Computed values

Task: estimate the ωB97X-D3(BJ) result for gaseous VO(OEt)3 (name: triethoxooxovanadium).
Answer: shortest V-O distance (center to ligand) 1.561 Å, longest V-O distance (center to ligand) 1.759 Å, smallest O-V-O angle 108 degrees and largest O-V-O angle 111 degrees